DFT (r2SCAN) predicts that the (013) surface plane of orthorhombic TaIr2 (space group Pnma, No. 62) has a WF of 5.08 eV.

r²SCAN+rVV10 gives Sr4SnTeSe (space group I212121) a density of 4.68 g/cm³, a ΔE vs. competing phases of 99 meV per atom and a cohesive energy (E_coh) of 3.85 eV per atom.

DFT (r2SCAN) gives orthorhombic ZnBeScAlO5 (space group Pbam, No. 55) a density of 4.27 g/cm³, a ΔE vs. competing phases of 136 meV per atom and a cohesive energy (E_coh) of 5.92 eV per atom.

DFT (r2SCAN) predicts that the (101) surface plane of tetragonal Sr2MgTeO6 (space group I4/m, No. 87) (remark: may be polar) has a surface energy σ of 2.10 J/m^2.

DFT (r2SCAN) gives monoclinic CrTiO5 (space group Cc, No. 9) a calculated minimum direct band gap of 2.16 eV.

hybrid DFT (HSE06) predicts that tetragonal Na2Zn2O3 (space group P4_32_12, No. 96) has a calculated energy band gap of 2.94 eV.

r²SCAN+rVV10 predicts that the (111) surface of InCl (space group Cmcm) has a surface energy σ of 0.20 J/m^2.

DFT (LDA) gives monoclinic Cu2Te (space group C2/m, No. 12) a calculated energy band gap of 0.00 eV. Measurements on Cu2Te (phase not stated) find an optical gap of 1.08 eV.